formula, space group, functional, remark, magnetic moment [μB/atom]
AsCaCdF, P4/nmm, r2SCAN+rVV10, -, 0.00
DyNiAl2, Cmcm, DFT-r2SCAN, 4f moments left out, 0.00
N₂SnTi₅, Cmmm, DFT-r2SCAN, -, 0.00
B₄Hf₂Hg₃Ti, P-3m1, DFT-PBEsol, -, 0.00
Na2FeAlO4, P41, r2SCANh, -, 0.00
O₃Te, P321, r2SCAN+rVV10, -, 0.00
Mn4Fe10AlB4, P-4m2, DFT-r2SCAN, the magnetic order is undecided, 1.59
O₁₂W₅, Aem2, DFT-r2SCAN, -, 0.00
CaGaGeN₃, Cc, DFT-r2SCAN, -, 0.00
cubic Laves phase HfV₂, -, DFT-PBEsol, -, 0.00
AgAuHf₆, P4/mmm, DFT-r2SCAN, -, 0.00
BiCa₂O₆Sc, P2₁/c, DFT-r2SCAN, -, 0.00
LiOZr₃, Pm-3m, DFT-r2SCAN, -, 0.00
Co₂O₄Zn, Fd-3m, DFT-r2SCAN, -, 0.00
Sc6Zn2N, R-3, DFT-r2SCAN, -, 0.00
ErIr₂Pt, P4/mmm, DFT-PBEsol, 4f moments left out, 0.00
PTi₃, Pnma, DFT-r2SCAN, -, 0.00
Hf2Ta2C3, R-3m, DFT-r2SCAN, -, 0.00
Hf₂O₃Zr, P-62m, DFT-r2SCAN, -, 0.00
Hf10NiSnSb4, I422, DFT-r2SCAN, -, 0.00
Ca₃O₁₂Ta₄, R32, DFT-r2SCAN, -, 0.00
CdOSZn, Pca2₁, DFT-r2SCAN, -, 0.00
Sc6Ga2C, Fm-3m, DFT-r2SCAN, the magnetic order is undecided, 0.12
MgO₈Si₂V₃, R-3m, DFT-r2SCAN, -, 0.00